Calculated properties

Crystal & Symmetry & Case & Functional & Remark & Result \\
\hline
Zr8Cr & I4/mmm & - & DFT (PBEsol) & - & volume 20.8 Å³/atom \\
ZnCrO2 & Cmmm, #65 & - & PET-OMat-S (machine-learned potential) & doubtful: it relaxed to a cell whose proportions differ from the given one's by over 8% & elastic Debye temperature 476.8 K \\
Zn3CuS4 & P-43m & +3% uniaxial strain along [111] & r2SCAN+D4 & - & density of states within about 0.2 eV of the Fermi level 0.619 states/eV per atom \\
NiAs-type niobium monosulfide & - & - & MVS & - & calculated band gap 0.00 eV \\
CsPbBr3 & Cmcm & - & r2SCAN meta-GGA & - & energy of formation -1.61 eV/atom \\
CrPt2Ga & P4/mmm, #123 & - & MS2 & - & net moment 0.00 μB/atom \\
YTaN2O & P4mm & - & BEEF-vdW & - & lowest optical phonon at the zone centre (negative if imaginary) 86.65 cm⁻¹ \\
Nb2CrFe3 & P6_3/mmc, #194 & - & r2SCAN meta-GGA & doubtful & density of states within about 0.4 eV of the Fermi level 0.964 states/eV per atom; spin polarisation near the Fermi level -0.63 %; largest spin moment on one atom 2.451 μB \\
CaSn2Te3 & Immm, #71 & - & DFT-LDA & without LO-TO splitting & top optical phonon 177 cm-1 \\
BaAuO2 & Cmmm, #65 & - & SevenNet-0 (machine-learned potential) & - & bulk modulus 69 GPa \\
CsScH2P2O8 & P2_1/c, #14 & uniaxially strained by +4.5% along [100] & DFT (PBEsol) & - & energy relative to the unstrained cell 6.782 meV/atom; uniaxial stress, positive in tension 3.876 GPa \\
TiZr6Bi & P3 & - & MACE-MPA-0 (machine-learned potential) & - & energy of formation -0.11 eV/atom \\